DFT results

r2SCAN+rVV10 gives ordered Cs0.5K0.5LiTe (P4mm, No. 99) a volume of 32.7 Å³/atom. r2SCAN meta-GGA gives Zn3RuHf4 (P4/mmm, No. 123) a field gradient Vzz (Ru) of -3.32 ×10²¹ V/m², a field gradient's asymmetry (Ru) of 0.00, a quadrupole coupling size (Ru) of 36.9 MHz and a highest NQR line (Ru) of 11.1 MHz. r2SCAN+rVV10 predicts that SnHPO3 (Cc) has a hole density of states mass of 2.3 m_e, an effective density of valence states at 300 K of 8.6e+19 per cm³ and a distance to the next valence band of 0.74 eV. r2SCAN+rVV10 gives ZrTeS (R3m) a shear modulus of 15.8 GPa, a Young's modulus of 40.4 GPa, a Poisson ratio of 0.28, a density of 5.05 g/cm³, a hydrostatic bulk modulus of 25.2 GPa and a universal anisotropy index of 5.8. r2SCAN meta-GGA gives uranyl divanadate (P21/c, No. 14) an electron density of states mass of 5.0 m_e, an effective density of conduction states at 300 K of 2.8e+20 per cm³, a distance to the next conduction band of 0.00 eV, a hole mass of 8.2 m_e, a hole density of states mass of 11 m_e and an effective density of valence states at 300 K of 9e+20 per cm³. r2SCAN meta-GGA predicts that IrSi3P3 (P21, No. 4) has a hole mass (along b) of 0.43 m_e, a hole mass (at 21° from a) of 1.4 m_e and a hole mass (at 4° from [101]) of 2.2 m_e. r2SCAN+rVV10 predicts that RhPtSe4 (P2/m, No. 10) has an elastic constant (C11) of 69.7 GPa, an elastic constant (C12) of 35.8 GPa, an elastic constant (C13) of 35.4 GPa, an elastic constant (C22) of 171 GPa, an elastic constant (C23) of 67.1 GPa and an elastic constant (C33) of 169 GPa. HSE06 hybrid DFT gives IrZrAs (Imm2, No. 44) a calculated band gap of 0.00 eV. r2SCAN meta-GGA predicts that In2Pd6Sr3 (Im-3m, No. 229) has a plasma frequency of 2.97 eV, a rms Fermi velocity of 4.04 ×10⁵ m/s and a resistivity times mean free path of 24.3 ×10⁻¹⁶ Ω m². r2SCAN meta-GGA predicts that ZnRh4Y2Ge3 (P-4m2, No. 115) has a mean Bader basin volume (Y) of 15.4 Å³, a mean Bader basin volume (Rh) of 20.3 Å³, a mean Bader basin volume (Zn) of 13.4 Å³ and a mean Bader basin volume (Ge) of 16.3 Å³. r2SCAN meta-GGA predicts that HfIn2O5 (Pnma, No. 62) has an elastic constant (C11) of 227 GPa, an elastic constant (C12) of 140 GPa, an elastic constant (C13) of 96.2 GPa, an elastic constant (C22) of 244 GPa, an elastic constant (C23) of 121 GPa and an elastic constant (C33) of 266 GPa. r2SCAN+U+rVV10 gives vanadium(IV) sulfate (C2/m, No. 12) a mean Bader charge (V) of 2.26 e, a mean Bader charge (S) of 4.01 e and a mean Bader charge (O) of -1.28 e. r2SCAN meta-GGA gives GaIrNiZr (I-4m2, No. 119) a shear modulus of 42.6 GPa, a Young's modulus of 119 GPa, a Poisson ratio of 0.40, a density of 11.4 g/cm³, a hydrostatic bulk modulus of 191 GPa and a universal anisotropy index of 7.8. r2SCAN+U+rVV10 predicts that CrKCs2Br6 (Fm-3m, No. 225) has a mean Bader charge (Cs) of 0.87 e, a mean Bader charge (K) of 0.82 e, a mean Bader charge (Cr) of 1.52 e and a mean Bader charge (Br) of -0.68 e. r2SCAN meta-GGA predicts that NiCa2Si2 (C2/m, No. 12) has an absorption of a small sphere in water (400 to 700 nm) of 21 μm²/μm³ and an absorption of a small sphere in water (700 to 1350 nm) of 8.6 μm²/μm³. r2SCAN meta-GGA predicts that Al6CuRu5 (Immm, No. 71) has an absorption of a small sphere in water (400 to 700 nm) of 18 μm²/μm³ and an absorption of a small sphere in water (700 to 1350 nm) of 8.7 μm²/μm³. r2SCAN+rVV10 shifted to the HSE06 gap predicts that C12H16MgO8 (P21/c, No. 14) has a refractive index at 589 nm (along b) of 1.62, a refractive index at 589 nm (at 32° from c) of 1.66 and a refractive index at 589 nm (at 29° from a) of 1.76. HSE06 hybrid DFT gives ScNaSiO4 (Pnma, No. 62) a calculated band gap of 6.37 eV. r2SCAN+rVV10 shifted to the HSE06 gap gives YTlSiS4 (P21/m, No. 11) a refractive index at 589 nm (nearly perpendicular to the bc plane) of 2.47, a refractive index at 589 nm (along b) of 2.50 and a refractive index at 589 nm (at 10° from c) of 2.54. HSE06 hybrid DFT predicts that Be2BO3Cl (R-3c, No. 167) has a calculated least direct gap of 7.40 eV and a calculated band gap with spin-orbit coupling of 7.36 eV. r2SCAN+U+rVV10 predicts that SnMnSrBr6 (P-31c, No. 163) has a nearest neighbours (Mn–Br) of 2.70 Å, a nearest neighbours (Sn–Br) of 2.98 Å and a nearest neighbours (Sr–Br) of 3.02 Å. r2SCAN with spin–orbit coupling gives PdNi3O (Pm-3m, No. 221) an orbital moments (spins along a, Ni) of 0.045 μB and an orbital moments (spins along a, Pd) of 0.028 μB. r2SCAN+rVV10 shifted to the HSE06 gap predicts that GdHICl (P63mc, No. 186) has a refractive index at long wavelengths of 2.10, an electronic permittivity of 4.40, a refractive index at 589 nm of 2.15, a birefringence at long wavelengths of 0.068, a birefringence at 589 nm of 0.079 and a Abbe number of 27. r2SCAN meta-GGA gives ordered ScAs0.5P0.5 (R-3m, No. 166) a bulk modulus of 97 GPa.